Formula & System & Functional & Remark & Integrated IR absorption intensity per cell, polarised along the surface normal [km/mol] \\
\hline
bare Mo(110) & band of the in-plane vibration of H bonded to three Mo (mixed with the up-and-down vibration of H bonded to three Mo; the 3rd highest in wavenumber of 3 such; 2 modes per cell) at the reacting site before the step SiH2* → SiH* + H* (earlier: SiH4 dissociates at its bond to H, then the fragment gives H to the face), 1.1 nm² cell & rev-vdW-DF2 & not checked against measurements & 0.2 \\